Calculated properties

PdIn2, (111)-cut slab, ~7 Å thick, outermost In replaced by Al by HSE06 hybrid DFT (remark: doubtful) -> density of states within about 0.2 eV of the Fermi level 0.337 states/eV per atom
hexagonal CoS, (10-10) face, film thickness 5.7 Å by HISS -> work function 5.92 eV [observed: CoS (P63/mmc): work function = 4.21 eV (powder, UPS)]
Gd2Si2O7 (P2_1/c, No. 14) by HSE06 hybrid DFT -> largest spin moment on one atom 6.928 μB
ZrFe3Ge2 (P63/mmc), neutral Ge vacancy, 36-atom cell, from the pure elements by MACE-MPA-0 (machine-learned potential) -> formation energy 1.93 eV